Simulation summary

crystal  symmetry  system  method  remark  surface formation energy [J/m^2]  observed
Ge2SiC  P3m1  (11-20) surface, 5.3 Å film  DFT-r2SCAN  -  1.02  -
V5S4 (110) surface  I4/m  t_film = 6.3 Å  AM05  doubtful: it includes the strain energy of another functional's geometry  1.10  -
GaAs (gallium(III) arsenide)  -  (110) face, t_film = 8.2 Å  PET-OMat-S (machine-learned potential)  -  0.55  surface energy = 0.76 J/m² ((110) face, fracture surface energy)
ZrTa2C3 (001) surface  I4/mmm  t_film = 6.8 Å  DFT (LDA)  doubtful: it includes the strain energy of another functional's geometry  2.17  -
NiAuSn8  C222  (010) surface, 11.4 Å film  DFT-PBEsol  doubtful: it includes the strain energy of another functional's geometry  0.55  -
CrB-type VB  Cmcm  (001) surface, 4.5 Å film  PW91  doubtful: it includes the strain energy of another functional's geometry  3.82  -
SnS2 (tin(IV) sulfide)  I-42d  (110) face, t_film = 12.2 Å  MACE-MPA-0 (machine-learned potential)  -  0.42  -
AgAl3 (100) surface  C2/m  t_film = 14.3 Å  PET-OMat-S (machine-learned potential)  -  0.64  -
Ir2B3 (100) surface  C2/m  t_film = 5.2 Å  DFT-PBE  -  1.63  -
TiSnSe4  Imma  (110) surface, 5.2 Å film  DFT-PBE  doubtful: it includes the strain energy of another functional's geometry  0.20  -
Ga3As2Sb (11-20) surface  P3m1  t_film = 8.3 Å  DFT-PBEsol  -  0.58  -
Al2CoCu (110) surface  P4/mmm  t_film = 6.0 Å  DFT-PBEsol  -  1.80  -
L12-ordered Au3Cu (111) surface  -  t_film = 11.5 Å  DFT-PBEsol  -  1.09  -
alpha-Sr2VO4 (001) surface  I4/mmm  t_film = 12.6 Å  DFT-PBEsol  -  0.68  -
RuCoGaAl (110) surface  P4mm  t_film = 6.3 Å  SevenNet-0 (machine-learned potential)  -  1.94  -
InGa2N3 (100) surface  Cmc21  t_film = 9.9 Å  PW91  doubtful: it includes the strain energy of another functional's geometry  1.86  -
B2NP (11-20) surface  R3m  t_film = 5.8 Å  DFT-PBE  doubtful: it includes the strain energy of another functional's geometry  -0.04  -
SiC (carborundum)  R-3m  (11-20) face, t_film = 13.9 Å  rev-vdW-DF2  doubtful: it includes the strain energy of another functional's geometry  2.74  SiC (hexagonal, P63mc): mean surface energy = 3 J/m²
Zn2SSe (11-20) surface  P3m1  t_film = 5.8 Å  SevenNet-l3i5 (machine-learned potential)  -  0.36  -
InSb (indium(III) antimonide)  -  (110) face, t_film = 18.4 Å  SevenNet-l3i5 (machine-learned potential)  -  0.28  -
ZrV2CN2 (11-20) surface  P3m1  t_film = 4.5 Å  DFT-r2SCAN  -  2.51  -
LaCu2In (110) surface  Fm-3m  t_film = 7.2 Å  SevenNet-l3i5 (machine-learned potential)  -  0.77  -
TaW3 (0001) surface  R-3m  t_film = 5.6 Å  DFT-r2SCAN  doubtful: it includes the strain energy of another functional's geometry  3.69  -
hcp elemental silver (0001) surface  -  t_film = 11.8 Å  EAM (force field)  -  0.62  Ag (Fm-3m): mean surface energy = 1.13 J/m²